Calculated properties

* SnGe (No. 119), +1.2% strain applied along the [110] axis: SCAN N(E) within ~0.2 eV of E$_{F}$ 0.444 states/eV per atom, average electron speed at the Fermi level 12.60 10⁵ m/s
* SnGeHf$_{2}$O$_{8}$ (No. 35), at a pressure of 6 GPa: PET-OMat-S (machine-learned potential) mean atomic volume 11.6 Å³/atom
* AgCuAl (No. 156), at a pressure of 3 GPa: r2SCAN volumetric change -2.388 %
* Y$_{2}$Sc$_{3}$N$_{5}$ (No. 12), -3% strain applied along the [100] axis: PET-OMAD-S (machine-learned potential) E(ε) − E(0) 11.41 meV per atom, σ (uniaxial, tension positive) -9.681 GPa